ZB gallium arsenide, rhodium at an interstitial site (Rh<sub>i</sub>), charge -1, atom: As with 4 Ga at 2.40 to 2.55 Å and 1 Rh at 2.47 Å, 2.5 Å from the defect / PBEsol ΔSCF on r2SCAN geometries (remark: such values missed their lab check; one k-point can split like atoms by about 0.3 eV) / As 3d BE shift vs. pristine crystal -0.51 eV
CuAu-type InGaAs<sub>2</sub>, sulfur-hydrogen pair (S<sub>As</sub>–H<sub>i</sub>), In and Ga in alternate (001) planes (the real alloy is mostly random), charge 0, atom: As with 2 Ga at 2.45 to 2.46 Å and 2 In at 2.61 to 2.64 Å, 3.0 Å from the defect / PBEsol ΔSCF on r2SCAN geometries (remark: such values missed their lab check; one k-point can split like atoms by about 0.3 eV) / As 3d BE shift vs. pristine crystal -0.13 eV